First-principles data

SiMeCl3 adsorbed on bare Ir(111), coverage 0.98 per nm², intact by r2SCAN+rVV10 (remark: at best metastable, as a reacted form is lower in r2SCAN+rVV10) → shortest adsorbate–surface Cl–Ir distance 3.01 angstrom, largest change in d(Si–Cl) from the free to the adsorbed molecule 0.016 angstrom, largest change in d(Si–C) from the free to the adsorbed molecule -0.007 angstrom, largest change in d(C–H) from the free to the adsorbed molecule 0.006 angstrom